First-principles data

Q: What does rMS-RPBEl give for Fe₄ReV in #216 (remark: doubtful)?
A: The DOS near E_F (about ±0.2 eV) is 1.256 states/eV per atom, the spin polarization near the Fermi level is 5.57 % and the highest spin magnetic moment among all atomic sites is 1.724 μ_B.

Q: What does mBJ give for Pb2ZnO2Cl2 in C2/m?
A: The calculated bandgap energy is 3.45 eV.

Q: What does rVV10 give for carbon diselenide in #64?
A: The calculated bandgap energy is 1.66 eV.

Task: estimate the SevenNet-l3i5+D3(BJ) (machine-learned potential) result for cubic perovskite barium zirconate ((110) in-plane biaxial strain of -1%).
Answer: energy difference ΔE with respect to the unstrained lattice 2.883 meV per atom and mean in-plane stress σ_∥ (positive = tensile) -3.100 GPa